CdGaAsS (R3m), (11-20)-oriented surface, t_film = 8.1 Å by DFT-HSE06 => electron affinity 3.64 eV
CuInS2 (Pnma), (100)-oriented surface, t_film = 19.2 Å by DFT-r2SCAN => electron affinity 4.96 eV; vs lab value: CuInS2 (chalcopyrite, I-42d): electron affinity = 4.04 eV
Ba2AuCuAs2 (P-6m2), (11-20)-oriented surface, t_film = 11.0 Å by r2SCAN+D3(BJ)-ATM+SOC => electron affinity 3.09 eV
In2Se5 (I4/m), (100)-oriented surface, t_film = 7.3 Å by DFT-PBEsol => electron affinity 4.26 eV